{"compound": "glassy InGaZnO4", "system": "O atom (bonded to 2 In and 2 Zn; 3.32 Å from the defect) at interstitial H (charge +1; as a hydroxyl; nearest metals Ga at 2.4 Å, Ga at 2.5 Å, Zn at 2.7 Å, Ga at 3.0 Å and Ga at 3.1 Å)", "method": "DFT-r2SCAN", "remark": "such values missed their lab check; a learned potential made the glass", "¹⁷O C_Q [MHz]": 2.47, "asymmetry η_Q of the quadrupole coupling tensor": 0.70}